First-principles data

GGA-PBEsol gives S substituting for Te in NiTeSe (P3m1) (1 in 9) an a-axis lattice constant of 3.667 angstrom, a c lattice constant of 4.910 angstrom, an average nearest-neighbor distance at the 3-coordinate dopant site of 2.244 angstrom and a volume change per atom of -1.327 %.

GGA-PBEsol gives O substituting for N in willemite-II Si3N4 (I-43d) (1 in 16) an a-axis lattice constant of 6.474 angstrom, an average nearest-neighbor distance at the 3-coordinate dopant site of 1.820 angstrom and a volume change per atom of 0.785 %.

GGA-PBE gives a cadmium atom occupying an aluminum lattice site (Cd_Al) in Al3Zn (Pm-3m) (1 in 24) an a-axis lattice constant of 4.043 angstrom, an average nearest-neighbor distance at the 12-coordinate dopant site of 2.914 angstrom and a volume change per atom of 1.384 %.

GGA-PBEsol predicts that a germanium atom occupying a nitrogen lattice site (Ge_N) (next to 2 Lu and 4 Ti) in LuTiN2 (P4/mmm) (1 in 16) has an a-axis lattice constant of 3.199 angstrom, a c lattice constant of 4.528 angstrom, an average nearest-neighbor distance at the 6-coordinate dopant site of 2.434 angstrom and a volume change per atom of 4.209 %.

GGA-PBEsol gives a gold atom occupying a zinc lattice site (Au_Zn) in ZnTlGaO4 (R3m) (1 in 4) an a-axis lattice constant of 3.441 angstrom, a c lattice constant of 25.84 angstrom, an average nearest-neighbor distance at the 4-coordinate dopant site of 2.160 angstrom and a volume change per atom of 2.796 %.

GGA-PBE gives Ta2VSi3C6 (P3m1) an a-axis lattice constant of 3.200 angstrom and a c lattice constant of 16.17 angstrom.

r²SCAN gives a tantalum atom occupying a niobium lattice site (Ta_Nb) in Nb2MoSi6 (C222) (25% Ta) an a-axis lattice constant of 4.712 angstrom, a unit cell dimension b of 8.249 angstrom, a c lattice constant of 6.532 angstrom, an average nearest-neighbor distance at the 10-coordinate dopant site of 2.681 angstrom and a volume change per atom of -0.145 %.

GGA-PBEsol predicts that a phosphorus atom occupying a carbon lattice site (P_C) (next to 3 Si and 1 Ta) in TaSiC2 (R3m) (1 in 14) has an a-axis lattice constant of 3.216 angstrom, a c lattice constant of 16.82 angstrom, an average nearest-neighbor distance at the 4-coordinate dopant site of 2.296 angstrom and a volume change per atom of 3.158 %.